{"formula": "Mg2PCl", "sg": "P-4m2", "case": "on the lattice of Co2PCl", "xc": "DFT (PBE)", "mean distance to the closest neighbouring atom [Å]": 2.252, "mean bond length between the Mg site and its 4 nearest neighbours [Å]": 2.260}
{"formula": "VHfSiN", "sg": "R3m", "case": "on the lattice of TiHfSiN", "xc": "DFT (PBEsol)", "mean distance to the closest neighbouring atom [Å]": 2.238, "mean bond length between the V site and its 3 nearest neighbours [Å]": 2.032}
{"formula": "Ti4N4SO", "sg": "Cm", "case": "+3% shear strain between [100] and [010]", "xc": "DFT (PBE)", "mean distance to the closest neighbouring atom [Å]": 1.921, "minimum first-shell distance around N [Å]": 1.904, "distance from nitrogen to the furthest atom in its first coordination sphere [Å]": 1.941}
{"formula": "La2OSe2", "case": "sheet", "xc": "DFT (PBE)", "mean distance to the closest neighbouring atom [Å]": 2.657, "geometric thickness (center to center of the outermost atoms) [Å]": 12.70, "lattice parameter a [Å]": 4.152, "d_avg (La site to first-shell neighbours) [Å]": 2.716}
{"formula": "manganese aluminum", "sg": "Pm-3m", "case": "shear strain of +4.5% between the [110] and [001] directions", "xc": "DFT (PBEsol)", "mean distance to the closest neighbouring atom [Å]": 2.471, "minimum first-shell distance around Mn [Å]": 2.471, "distance from manganese to the furthest atom in its first coordination sphere [Å]": 2.578}
{"formula": "Al3AuLa", "sg": "I4mm", "case": "in the LaCuAl3 lattice", "xc": "DFT (PBE)", "mean distance to the closest neighbouring atom [Å]": 2.639, "mean bond length between the Au site and its 5 nearest neighbours [Å]": 2.519}
{"formula": "GaN3ScY", "sg": "P3m1", "case": "in the YScInN3 lattice", "xc": "DFT (LDA)", "mean distance to the closest neighbouring atom [Å]": 2.283, "mean bond length between the Ga site and its 6 nearest neighbours [Å]": 2.254}
{"formula": "Ge2S5SbSc", "case": "2D slab, both in-plane lattice constants changed by +1%", "xc": "DFT (PBE)", "mean distance to the closest neighbouring atom [Å]": 2.656, "geometric thickness (center to center of the outermost atoms) [Å]": 12.36, "minimum first-shell distance around Sc [Å]": 2.504, "distance from scandium to the furthest atom in its first coordination sphere [Å]": 2.800}
{"formula": "AlB3Sb4", "sg": "P-43m", "case": "shear strain of +6.75% between the [001] and [110] directions", "xc": "DFT (r2SCAN)", "mean distance to the closest neighbouring atom [Å]": 2.335, "minimum first-shell distance around B [Å]": 2.296, "distance from boron to the furthest atom in its first coordination sphere [Å]": 2.402}
{"formula": "LiO4ScZn2", "sg": "Pmmm", "case": "in the LiScMn2O4 lattice", "xc": "DFT (PBE)", "mean distance to the closest neighbouring atom [Å]": 2.027, "mean bond length between the Zn site and its 4 nearest neighbours [Å]": 1.918}
{"formula": "ordered Mg0.625Hg0.375", "sg": "P63/mcm", "case": "shear strain of +4.5% between the [1-100] and [11-20] directions", "xc": "DFT (PBE)", "mean distance to the closest neighbouring atom [Å]": 2.850, "minimum first-shell distance around Mg [Å]": 2.798, "distance from magnesium to the furthest atom in its first coordination sphere [Å]": 3.822}
{"formula": "La2ScAlO6", "sg": "Fm-3m", "case": "on the lattice of La2FeAlO6", "xc": "DFT (PBEsol)", "mean distance to the closest neighbouring atom [Å]": 1.995, "mean bond length between the Sc site and its 6 nearest neighbours [Å]": 1.963}
{"formula": "Ni3PdSi4", "sg": "Pm", "case": "(100) biaxial strain, ε_∥ = +2%, ε_⊥ = 0", "xc": "DFT (PBE)", "mean distance to the closest neighbouring atom [Å]": 2.346, "minimum first-shell distance around Si [Å]": 2.283, "distance from silicon to the furthest atom in its first coordination sphere [Å]": 2.814}
{"formula": "Ga4NP3", "sg": "P-4m2", "case": "shear strain of +4.5% between the [100] and [001] directions", "xc": "DFT (PBE)", "mean distance to the closest neighbouring atom [Å]": 2.240, "minimum first-shell distance around P [Å]": 2.322, "distance from phosphorus to the furthest atom in its first coordination sphere [Å]": 2.372}
{"formula": "Cd3In2O8Si", "sg": "Cm", "case": "(100) biaxial strain, ε_∥ = +2%, ε_⊥ = 0", "xc": "DFT (PBE)", "mean distance to the closest neighbouring atom [Å]": 2.037, "minimum first-shell distance around In [Å]": 2.165, "distance from indium to the furthest atom in its first coordination sphere [Å]": 2.505}
{"formula": "NiRb2Te2", "sg": "Immm", "case": "shear strain of +4.5% between the [100] and [010] directions", "xc": "DFT (PBE)", "mean distance to the closest neighbouring atom [Å]": 3.003, "minimum first-shell distance around Rb [Å]": 3.685, "distance from rubidium to the furthest atom in its first coordination sphere [Å]": 4.750}